DFT results

Task: estimate the PET-OMat-S (machine-learned potential) result for tetragonal SiS₂ (space group I4̄2d, no. 122) (+1.5% biaxial strain in the (001) plane).
Answer: lowest optical-branch frequency at the BZ center (negative for an imaginary mode) 128.8 cm-1

Q: What does PET-MAD-S 1.6 (machine-learned potential) give for Y3ScIn4B4N12 (space group P3m1)?
A: The volume is 12.5 Å3/atom.